According to LAK on r2SCAN geometries, an O atom (bonded to 1 Ga and 3 Zn; 3.24 Å from the defect) at an O vacancy holding one H (charge -1; as H on metal; the missing O was bonded to 1 In, 1 Ga and 1 Zn; nearest metals Ga at 1.5 Å, Zn at 1.9 Å, In at 2.0 Å, Zn at 3.4 Å and Zn at 3.7 Å) in amorphous indium gallium zinc oxide with an atomic ratio of In:Ga:Zn = 2:1:2 (remark: such values missed their lab check; a learned potential made the glass; it may ionize in a larger cell; metals trap two of the electrons, and in HSE06 such forms are almost never as stable as charge +1) has a quadrupole coupling C_Q of ¹⁷O of 3.17 MHz.
At the r²SCAN level, an O atom (bonded to 3 In at 2.16 to 2.18 Å) in In-Zn-O in the amorphous phase (In:Zn at. ratio 5:1) (pristine structure from quench run 5) (remark: such values missed their lab check; a learned potential made the glass) shows a quadrupole coupling C_Q of ¹⁷O of 5.30 MHz and a field-gradient asymmetry η of 0.55.
According to HSE06 on r2SCAN geometries, an O atom (bonded to 4 In; 3.53 Å from the defect) at interstitial H (charge +1; as a hydroxyl; nearest metals In at 2.5 Å, In at 2.7 Å, In at 2.7 Å, In at 2.8 Å and In at 2.9 Å) in amorphous In-Ga oxide (In:Ga = 2:1) (remark: such values missed their lab check; a learned potential made the glass) has a quadrupole coupling C_Q of ¹⁷O of 2.26 MHz.
According to r²SCAN, an O atom (bonded to 1 Ga and 2 Zn; 2.70 Å from the defect) at an O vacancy with one H 2.3 Å away (charge -1; as H on metal; the missing O was bonded to 1 Ga and 3 Zn; the metals nearest to the vacant site are Zn at 1.3 Å, Ga at 1.5 Å, Zn at 2.0 Å, Zn at 2.4 Å and Zn at 3.5 Å) in Ga-Zn-O in the amorphous phase (Ga:Zn at. ratio 1:5) (remark: such values missed their lab check; a learned potential made the glass; metals trap two of the electrons, and in HSE06 such forms are almost never as stable as charge +1) has a quadrupole coupling C_Q of ¹⁷O of 5.07 MHz and a field-gradient asymmetry η of 0.65.
According to r²SCAN, an O atom (bonded to 2 In and 1 Ga at 1.80 to 2.34 Å) in In-Ga-O in the amorphous phase (In:Ga at. ratio 3:1) (pristine structure from quench run 5) (remark: such values missed their lab check; a learned potential made the glass; the sign means little, as η is near 1) has a quadrupole coupling C_Q of ¹⁷O of 3.44 MHz and a field-gradient asymmetry η of 0.96.
At the r²SCAN level, an O atom (bonded to 4 Zn at 1.99 to 2.03 Å) in amorphous In-Ga-Zn oxide (In:Ga:Zn = 2:1:3) (defect-free, quenched sample 6) (remark: such values missed their lab check; a learned potential made the glass) shows a quadrupole coupling C_Q of ¹⁷O of -2.91 MHz and a field-gradient asymmetry η of 0.72.
According to HSE06 on r2SCAN geometries, an O atom (bonded to 1 In and 3 Zn; 3.86 Å from the defect) at an O vacancy holding one H (charge -1; as H on metal; the missing O was bonded to 1 In and 3 Zn; nearest metals Zn at 1.3 Å, In at 2.0 Å, Zn at 2.1 Å, Zn at 2.3 Å and Zn at 3.1 Å) in In-Zn-O in the amorphous phase (In:Zn at. ratio 1:3) (remark: such values missed their lab check; a learned potential made the glass; it may ionize in a larger cell; metals trap two of the electrons, and in HSE06 such forms are almost never as stable as charge +1) has a quadrupole coupling C_Q of ¹⁷O of 3.15 MHz.
At the LAK on r2SCAN geometries level, an O atom (bonded to 3 Ga; 2.65 Å from the defect) at an O vacancy (charge 0; the missing O was bonded to 3 Ga; nearest metals Ga at 1.4 Å, Ga at 1.6 Å, Ga at 2.0 Å, Ga at 2.8 Å and Zn at 3.1 Å) in Ga-Zn-O in the amorphous phase (Ga:Zn at. ratio 5:1) (remark: such values missed their lab check; a learned potential made the glass) shows a quadrupole coupling C_Q of ¹⁷O of 5.35 MHz.